Calculated properties

Q: What does hybrid DFT (HSE06) give for the (11-20) surface plane of CaPdZnGa (No. 160) (8.7 Å film)?
A: The calculated E_gap is 0.00 eV.

Q: What does PBEsol+SOC give for the (11-20) surface plane of RuCoNi2 (No. 166) (7.6 Å film)?
A: The net magnetic moment μ is 0.71 μB per atom.